Computed values

r2SCAN meta-GGA gives AlAs [F-43m] (under a constant hydrostatic tension of 2 GPa, in tension along [100], other stresses relaxed, stress and strain counted from the hydrostatic state) a strain enthalpy (at 15% tensile strain) of 142.1 meV/atom, a strain enthalpy (at 17.5% tensile strain) of 193.2 meV/atom, a strain enthalpy (at 20% tensile strain) of 251.4 meV/atom, a strain enthalpy (at 22.5% tensile strain) of 315.9 meV/atom, a strain enthalpy (at 25% tensile strain) of 386.0 meV/atom and a strain enthalpy (at 27.5% tensile strain) of 460.7 meV/atom.

PW6B95-D3(BJ)//ωB97X-D3(BJ) gives the reactant complex (RC) of the protolysis TaBr5(g) + PH3(g) → Ta(PH2)Br4(g) + HBr(g) (in the singlet electronic state) (remark: not checked against measurements) an enthalpy at 298 K relative to the separated reactants of -70.2 kJ/mol.

ωB97X-D3(BJ) predicts that the transition state of the gas-phase oxidative addition Ir(EtCp)(CO) + NH3 → IrH(EtCp)(NH2)(CO) (on the singlet surface) has a N-H distance (breaking bond) of 1.40 Å, a N-H Mayer bond order (breaking bond) of 0.29, a Ir-N distance (forming bond) of 2.13 Å, a Ir-N Mayer bond order (forming bond) of 0.66, a Ir-H distance (forming bond) of 1.63 Å and a Ir-H Mayer bond order (forming bond) of 0.65.

harmonic transition-state theory on RPBE//rev-vdW-DF2 gives the reaction Al(CH3)(Cp)* → Al(CH3)* + (Cp)* on Al-terminated D023-ZrAl3(110) (remark: no saddle, as the path falls straight to the products) a log10 of the backward rate constant in s⁻¹ (300 °C, per site at unit coverages) of 8.7.

RPBE on r²SCAN geometries predicts that osmium interstitial migration in NbN [P-6m2, hexagonal] (remark: not checked against measurements) has a migration barrier (within the (001) plane) of 1.23 eV, a migration barrier (in all three dimensions) of 2.37 eV and a solution energy at the highest saddle (against bulk Os) of 12.50 eV.

HSE06 hybrid DFT gives a tantalum-on-gallium substitution (Ta_Ga) in ZB GaAs (lowest formation energy configuration for each q) a change in formation energy at a hydrostatic volume change of -1.5% (charge +1, Fermi level at the valence band top) of 61 meV, a change in formation energy at a hydrostatic volume change of +1.5% (charge +1, Fermi level at the valence band top) of -58 meV, a change in formation energy at -2% biaxial strain in the (001) plane in the most favourable orientation (charge +1, Fermi level at the valence band top) of 117 meV, a change in formation energy at +2% biaxial strain in the (001) plane in the most favourable orientation (charge +1, Fermi level at the valence band top) of 5 meV, a change in formation energy at -1% strain under uniaxial stress along [110] in the most favourable orientation (charge +1, Fermi level at the valence band top) of 68 meV and a change in formation energy at +1% strain under uniaxial stress along [110] in the most favourable orientation (charge +1, Fermi level at the valence band top) of 4 meV.

harmonic transition-state theory on optB88-vdW//rev-vdW-DF2 predicts that the reaction Ni(CH3CH(CH3)NCHCHNC(CH3)CH3)(iPr-dad)* → Ni(iPr-dad)* + CH3CH(CH3)NCHCHNC(CH3)CH3* on Ni(111) (iPr-dad: 1,4-diisopropyl-1,4-diazabutadiene) (remark: the same calculation in rev-vdW-DF2 missed its lab check on barriers; close to its periodic image, so may depend on the cell's size; the saddle has no imaginary mode on a rigid slab) has a log10 of the forward rate constant in s⁻¹ (200 °C) of 1.4, a log10 of the forward rate constant in s⁻¹ (300 °C) of 3.4 and a log10 of the forward rate constant in s⁻¹ (400 °C) of 4.9.

LAK on r²SCAN geometries predicts that an O atom (neighbours Zn at 2.02 Å (which has 4 O), In at 2.05 Å (4 O), In at 2.07 Å (4 O); 2.67 Å from the defect) at an O vacancy (charge +1; the missing O was bonded to 2 In and 2 Zn; nearest metals Zn at 2.1 Å, In at 2.1 Å, Zn at 2.2 Å, In at 2.3 Å and Ga at 3.7 Å) in amorphous oxide with a metal composition of In:Ga:Zn = 5:1:6 (remark: a learned potential made the glass; the structure isn't a minimum in HSE06; it may ionize in a larger cell; this form is never the stable one in HSE06) has a net s spin on the atom (in its PAW sphere) of 0.010 electrons and a net p spin on the atom (in its PAW sphere) of 0.100 electrons.

RPBE//rev-vdW-DF2 predicts that adsorbed SiH2I2 on the mixed Ru/Si-terminated (110) surface of CsCl-type RuSi with a precoverage of 5.1 I atoms per nm² (periodic surface cell of 0.97 square nanometres) (remark: the same calculation in rev-vdW-DF2 missed its lab check on clean surfaces) has an adsorption energy (negative if bound) of 0.95 eV.

r2SCAN meta-GGA predicts that Mg on Si's site next to Ti on Si's site in 4H-SiC [P63mc] (in its lowest form at each charge) (remark: not checked against measurements) has a transition level above valence band (-1/-2) of 0.87 eV, a pressure coefficient of the transition level's height above the valence band (-1/-2) of 2 meV/GPa and a pressure coefficient of the transition level's depth below the conduction band (-1/-2) of 0 meV/GPa.

HSE06 on r²SCAN geometries gives an O atom (bonded to 2 In and 1 Zn; 3.64 Å from the defect) at an O vacancy holding one H (charge +1; as H on metal; the missing O was bonded to 2 In and 1 Ga; nearest metals In at 2.0 Å, Ga at 2.0 Å, In at 2.1 Å, Ga at 3.2 Å and Zn at 3.6 Å) in amorphous oxide with a metal composition of In:Ga:Zn = 2:1:2 (remark: such values missed their lab check; a learned potential made the glass; includes a lasting rearrangement of the glass) a quadrupole coupling C_Q of ¹⁷O of 2.42 MHz.

r²SCAN+rVV10 with HSE06 band edges predicts that a germanium-on-tellurium substitution (Ge_Te) in ordered Mg0.75Cd0.25Te [P-43m, cubic] (atomically ordered alloy) (remark: spin-orbit coupling matters here, and is left out; a charge may not be stable; an unsure finite-size correction; the host's gap may be too narrow) has a transition level above valence band (+4/+2) of 0.26 eV and a transition level below conduction band (+4/+2) of 2.49 eV.

DD-PBE0 on HSE06 geometries gives a pair made of hydrogen at an interstitial site and a nitrogen-on-oxygen substitution (H_i–N_O) in periclase (MgO) (charge +1, spin 1/2, about Cs symmetry, nucleus: O with 6 Mg at 2.05 to 2.12 Å, 3.0 Å from the atom with the most spin, mean of 2 alike) an isotropic ¹⁷O hyperfine coupling a of -0.57 MHz, an axial ¹⁷O hyperfine coupling b (A∥ = a + 2b) of -1.88 MHz, a quadrupole coupling eQVzz/h of ¹⁷O of -0.23 MHz and a net spin on the atom (in its Voronoi cell) of 0.008 electrons.

G0W0@ωB97X-D3(BJ)//ωB97X-D3(BJ) predicts that gaseous Ru(CO)(tBu-dad) (name: carbonyl(1,4-di-tert-butyl-1,4-diazabutadiene)ruthenium) (remark: not checked against measurements; a ground state's spin is unsure) has a binding energy of occupied level 19 (counted from the highest, with levels of like energy grouped) of 15.0 eV, a binding energy of occupied level 20 (counted from the highest, with levels of like energy grouped) of 15.4 eV, a binding energy of occupied level 21 (counted from the highest, with levels of like energy grouped) of 15.7 eV, a binding energy of occupied level 22 (counted from the highest, with levels of like energy grouped) of 16.6 eV, a binding energy of occupied level 23 (counted from the highest, with levels of like energy grouped) of 16.9 eV and a binding energy of occupied level 24 (counted from the highest, with levels of like energy grouped) of 17.4 eV.

RPBE//rev-vdW-DF2 predicts that the reaction CH3N(CH3)NH* → CH3N(CH2)NH* + H* on Pt(111) (remark: the barrier may be too low, as DFT didn't follow the whole path) has an activation barrier from the adsorbed reactant of 0.58 eV.

r2SCAN meta-GGA gives a Ga atom (neighbours O at 1.80, 1.86, 1.86 and 1.98 Å; nearest metal Ga at 2.99 Å; 2.76 Å from the defect) at an O vacancy (charge +2; the missing O was bonded to 2 Ga and 1 Zn; nearest metals Zn at 1.9 Å, Ga at 2.5 Å, Ga at 2.8 Å, Ga at 2.8 Å and Ga at 3.2 Å) in gallium zinc oxide (amorphous, 2 Ga per 1 Zn) (remark: such values missed their lab check; a learned potential made the glass) a quadrupole coupling C_Q of ⁷¹Ga of 22.2 MHz and a field-gradient asymmetry η of 0.76.

HSE06 hybrid DFT predicts that a pair made of a scandium-on-hafnium substitution and an aluminum-on-hafnium substitution (Sc_Hf–Al_Hf) in monoclinic HfO2 [P21/c, monoclinic] (charge -1, spin 1/2, about C1 symmetry, nucleus: Hf with 7 O at 2.03 to 2.29 Å, 2.12 Å from the atom with the most spin) (remark: this charge is never the stable one; the isotropic part lacks core polarization) has an isotropic ¹⁷⁷Hf hyperfine coupling a of -23.5 MHz and an axial ¹⁷⁷Hf hyperfine coupling b (A∥ = a + 2b) of 0.74 MHz.

r²SCAN ΔSCF on r²SCAN+rVV10 geometries gives a Mo atom (bonded to 2 O and 2 Cl, and to 2 O of the surface) of intact adsorbed MoO2Cl2 on hydroxylated (0001) slab of hexagonal La2O3 (OH coverage: 10.0 nm⁻²) (adsorption density 0.83 nm⁻²) (remark: not checked against measurements; one of several forms of this termination; the surface is metastable, as it has a lower form; partly dissociated, with a bond stretched by over 18%; a bond of the surface opens; a little less sure, as it converged slowly; less sure for a transition metal in a compound) a core-level Mo 3d5/2 binding-energy shift (relative to Mo bonded to 2 O and 2 Cl in gaseous MoO2Cl2) of -3.65 eV and a final-state (screening) part of the Mo 3d5/2 shift (relative to Mo bonded to 2 O and 2 Cl in gaseous MoO2Cl2) of -1.62 eV.

optB88-vdW//rev-vdW-DF2 predicts that Ru(Me-amd)2(CO)2 adsorbed on Ru(10-15) precovered with 5.9 CH3 per nm² (1.69 nm² cell, Me-amd: N,N'-dimethylacetamidinate) (remark: the same calculation in rev-vdW-DF2 missed its lab check on clean surfaces; the layer rearranges into a higher form than its reference, and a lower one may exist; an adsorbed state may be short-lived; the search may have missed a lower arrangement of the layer) has a change in adsorption energy from the clean surface (positive if weaker) of 3.45 eV.

GGA-PBEsol gives wurtzite AlN co-doped with Mg (16.7% of cation sites) and Hf (16.7% of cation sites) ((0001) film under +1% biaxial strain, one quasirandom Al32Mg8Hf8N48 supercell, lowest of the unconstrained polarization-reversal paths found, 48 f.u. reversed) (remark: not checked against measurements) a switching barrier of 56.8 meV per formula unit.

r2SCAN meta-GGA predicts that Zn substituting for Si at the (131) twin boundary in C54 TiSi2 (1.37 solute atoms per nm², with a the shortest axis and c the longest) has a shortest Zn-Si distance of 2.48 Å, a shortest Zn-Ti distance of 2.53 Å, a Bader charge of the Zn solute of -0.30 e and an expansion normal to the boundary, relative to the clean one of -0.04 Å.

r²SCAN+rVV10//rev-vdW-DF2 gives Al(N(CH3)2)3I adsorbed on Al/Cu-terminated η2-CuAl(001) (axes b < c < a) (remark: the same calculation in rev-vdW-DF2 missed its lab check) a formation energy (against Al(s), CH4(g), NH3(g), HI(g) and H2(g)) of 0.38 eV.

HSE06-D3(BJ)//r²SCAN+rVV10 predicts that the ligand transfer O* + Hhfac → O-H* + hfac*, which hands hfac to a top Y atom (originally bonded to 5 O) on clean Y2O3(111) surface of the bixbyite phase (in-plane supercell area: 1.94 nm2) (remark: not checked against measurements) has a reaction energy (from the separated reactants to the product) of -3.33 eV and a reaction energy (from the separated reactants to the product, in the surface's lowest form found) of -3.53 eV.

r²SCAN+rVV10//rev-vdW-DF2 gives the reaction Rh(C2H4)2(Cp)* → Rh(cyclo[CCHCHCHCH])(C2H4)2* + H* on Rh(211) precovered with 1.7 (Cp) per nm² (1.78 nm² cell) (remark: the same calculation in rev-vdW-DF2 missed its lab check on clean surfaces' barriers; the layer rearranges into a higher form than its reference, and a lower one may exist; the search may have missed a lower arrangement of the layer; the clean surface was searched harder than the layer; the slab's lower magnetic state isn't used; the clean surface's value is doubtful) an energy of the transition state less that on the clean surface, both relative to the gas of 0.53 eV.

ωB97X-D3(BJ) gives the gas-phase reaction Ru(dmbd)(CO)2 + Si(CH3)(OSiH3)3 → Ru(Si(OSiH3)3)(dmbd)(CH3)(CO)2 (second reactant: a molecular model of a methyl; surface modeled: a low-k organosilicate; dmbd: 2,3-dimethylbutadiene) a Hirshfeld charge on the Ru in the product of 0.28 e.

harmonic transition-state theory on RPBE//rev-vdW-DF2 predicts that Mo((CH3)3CN)2(N(CH3)2)2* → Mo((CH3)3CN)2(N(CH3)2)* + N(CH3)2* on Mo(321) at an Si precoverage of 5.4 nm⁻² (periodic surface cell of 1.67 square nanometres) (remark: may be too fast, as any rise to the separated fragments isn't counted; the reactant is unbound in this method, so this means little) has a log10 of the forward rate constant in s⁻¹ (200 °C) of 13.0, a log10 of the forward rate constant in s⁻¹ (300 °C) of 13.1 and a log10 of the forward rate constant in s⁻¹ (400 °C) of 13.1.

CCSD(T)//ωB97X-D3(BJ) predicts that the gas-phase dissociation TiCl4(NH3) → TiCl3(NH3) + Cl (remark: not checked against measurements; some of this molecule's thresholds have a large triples correction) has a bond dissociation energy at 0 K of 3.32 eV.

r²SCAN+rVV10 gives perovskite-phase SrZrO3 with 2 yttrium substituted for strontium and 1 strontium vacancy for every 8 formula units (most stable of the arrangements considered, mechanically free, symmetry Pm) (remark: not checked against measurements) an effective coordination number of Sr of 7.2, a largest displacement of Sr from its ideal site of 0.29 Å, a mean bond length of Zr of 2.096 Å, a shortest bond of Zr of 2.025 Å, an effective coordination number of Zr of 5.9 and a largest displacement of Zr from its ideal site of 0.10 Å.

r²SCAN+rVV10 predicts that a Cl atom (bonded to B; accepting an H bond from O; one of 3 alike) of intact adsorbed BCl3 on α-quartz SiO2(10-10) with 7.6 vicinal silanols per nm² (coverage 0.76 per nm²) has a bond length Cl-B of 1.85 Å, a hydrogen-bond length from H to its acceptor (accepted from O) of 2.20 Å and a height above the adsorbate-free surface's top heavy atom of 2.1 Å.

harmonic transition-state theory on rev-vdW-DF2 predicts that SiH3N(CH3)2(a) → SiH2N(CH3)2(a) + H(a) on Si-terminated t-MoSi2(112) predosed to a coverage of 19.4 Mo atoms/nm² (periodic surface cell of 1.24 square nanometres) (remark: this method missed its lab check on clean surfaces' barriers; the surface itself rearranges; the layer rearranges into a lower form than its reference; the barrier may be far too high, as the top wasn't joined to the reactant; no saddle, as the path falls straight to the products; may be too fast, as any rise to the separated fragments isn't counted; further bonds break past the saddle) has a log10 of the reaction probability per collision from the gas (300 °C) of 0.0.

r²SCAN on r²SCAN+rVV10 geometries predicts that one triplet O2 molecule in vitreous La2Si2O7 (remark: not checked against measurements; a learned potential made the glass; the search can miss sites where the gas takes an electron or reacts) has a solution energy at the lowest site (from the free gas, negative if bound, median over 5 cells) of 0.41 eV.

harmonic transition-state theory on optB88-vdW//rev-vdW-DF2 predicts that the Langmuir–Hinshelwood step MoO2Cl2* + H* → MoO2Cl* + HCl* on H-precovered (14.8 H per nm²), Si-terminated Mo3Si(110) (periodic surface cell of 1.35 square nanometres) (remark: the same calculation in rev-vdW-DF2 missed its lab check on clean surfaces' barriers; the layer rearranges into a higher form than its reference, and a lower one may exist; an adsorbed state may be short-lived; may be too fast, as any rise to the separated fragments isn't counted) has a log10 of the forward rate constant in s⁻¹ (200 °C, per site at unit coverages) of 3.2, a log10 of the forward rate constant in s⁻¹ (300 °C, per site at unit coverages) of 5.1 and a log10 of the forward rate constant in s⁻¹ (400 °C, per site at unit coverages) of 6.4.